DFT results

When single-layer MoSe$_{2}$ stacked on polar single-layer CuBiP$_{2}$Se$_{6}$ (2×2/1×1 stack, matching strain applied to the polar layer, its Cu-free side facing MoSe$_{2}$ and its polarization P pointing away) is calculated with HSE06 on r2SCAN+rVV10 geometries (remark: not checked against measurements), the calculated band-gap energy is 1.6 eV. We ran DFT (PBEsol) on tetragonal (P42/nmc) Hf0.5Zr0.5O2 with V on 12.5% of the cation sites and N on 6.25% of the anion sites (stress-free, one quasi-random Hf14Zr14V4O60N4 cell) (remark: not checked against measurements; the tetragonal cell is distorted, and is tetragonal only on average) and found that its calculated band-gap energy (counting any defect levels) is 2.0 eV. We ran HSE06 on r2SCAN+rVV10 geometries on polar orthorhombic (Pca21) Hf0.5Zr0.5O2 with Sc on 6.25% of the cation sites and compensating vacancies on 1.56% of the O sites ((111) film at +3% biaxial strain, one quasi-random Hf15Zr15Sc2O63 cell, uniform polarization reversal through the tetragonal structure) and found that its calculated band-gap energy (at the transition state) is 5.3 eV. When Sn-doped anatase TiO$_{2}$ (2 Sn replacing Ti per 8 f.u.) (one SQS supercell relaxed to zero stress, C2/m symmetry) is calculated with r2SCAN+rVV10 (remark: not checked against measurements), the calculated band-gap energy is 2.7 eV.